We ran MEAM (force field) on MoPt2 (No. 71) ((010)-plane biaxial strain: -1%) and found that its energy relative to the unstrained cell is 3.183 meV/atom and its mean in-plane stress, positive in tension is -3.467 GPa.

When CoPtNi6Si8 (No. 6) ((001)-plane biaxial strain: -3%) is calculated with PET-OMat-S (machine-learned potential), the energy relative to the unstrained cell is 16.38 meV/atom and the mean in-plane stress, positive in tension is -7.287 GPa.

We ran PET-OMat-S (machine-learned potential) on Sc6MgZnO2 (No. 225) (biaxially strained by +1.6% in the (110) plane, cell otherwise fixed) and found that its energy relative to the unstrained cell is 5.983 meV/atom and its mean in-plane stress, positive in tension is 3.312 GPa.

When In2Ga3N5 (No. 160) ([11-20] axis strained uniaxially by -0.5%) is calculated with PET-MAD-S 1.6 (machine-learned potential), the energy relative to the unstrained cell is 0.227 meV/atom and the uniaxial stress, positive in tension is -1.098 GPa.

We ran PBEsol on Hg2Cd3Te5 (No. 160) ((11-20)-plane biaxial strain: +2%) and found that its energy relative to the unstrained cell is 5.336 meV/atom and its mean in-plane stress, positive in tension is 1.308 GPa.

When InGa2Sc3N6 (No. 38) ((001)-plane biaxial strain: -1%) is calculated with PET-MAD-S 1.6 (machine-learned potential), the energy relative to the unstrained cell is 2.000 meV/atom and the mean in-plane stress, positive in tension is -2.480 GPa.

We ran GFN1-xTB (tight binding) on GaAl3P2As2 (No. 38) ((010)-plane biaxial strain: -0.8%) and found that its energy relative to the unstrained cell is 1.153 meV/atom and its mean in-plane stress, positive in tension is -1.071 GPa.

When Al2Ti2O7 (No. 15) (uniaxially strained by +2.25% along [001], zero transverse strain) is calculated with PBEsol, the energy relative to the unstrained cell is 3.620 meV/atom and the uniaxial stress, positive in tension is 4.467 GPa.

We ran PET-OMat-S (machine-learned potential) on CaAg6Ge2 (No. 123) ((001)-plane biaxial strain: -1%) and found that its energy relative to the unstrained cell is 0.598 meV/atom and its mean in-plane stress, positive in tension is -0.527 GPa.

When CaZnO2 (No. 59) ((001)-plane biaxial strain: -2.4%) is calculated with rigid-ion Morse (force field), the energy relative to the unstrained cell is 11.45 meV/atom and the mean in-plane stress, positive in tension is -6.995 GPa.

We ran PET-MAD-S 1.6 (machine-learned potential) on SrTaNO2 (No. 26) (uniaxially strained by +2% along [010], zero transverse strain) and found that its energy relative to the unstrained cell is 3.742 meV/atom and its uniaxial stress, positive in tension is 4.083 GPa.

We ran PET-OMat-S (machine-learned potential) on Ru2CoPt4Cu (P4/mmm) (-1.5% biaxial strain in the (001) plane, other dimensions held) and found that its energy relative to the unstrained cell is 10.64 meV/atom and its mean in-plane stress, positive in tension is -8.367 GPa.

When SiC2N4 (No. 224) ((001)-plane biaxial strain: +3%) is calculated with vdW-DF2, the energy relative to the unstrained cell is -2.235 meV/atom and the mean in-plane stress, positive in tension is -0.692 GPa.

When W5Mo (No. 12) (biaxially strained by +3.6% in the (100) plane, cell otherwise fixed) is calculated with PET-OMat-S (machine-learned potential), the energy relative to the unstrained cell is 79.50 meV/atom and the mean in-plane stress, positive in tension is 20.32 GPa.

We ran r2SCAN+rVV10 on SiBi4Se7 (No. 164) ((0001)-plane biaxial strain: -4.5%) and found that its energy relative to the unstrained cell is 35.30 meV/atom and its mean in-plane stress, positive in tension is -4.776 GPa.

When okayamalite (Ca2B2SiO7) (uniaxially strained by +2% along [100], zero transverse strain) is calculated with r2SCAN, the energy relative to the unstrained cell is 3.457 meV/atom and the uniaxial stress, positive in tension is 5.965 GPa.